DFT results

Within HSE06-D3(BJ)//r2SCAN+rVV10, the reaction Ag* + NH3(g) → Ag(NH3)* at a top Ag atom (originally bonded to 4 Cl) on AgCl (100) (1.81 nm² cell) (remark: not checked against measurements; the whole slab distorted, so it may not be the real surface) is found to have a ΔE_uptake of the ligand of -0.65 eV.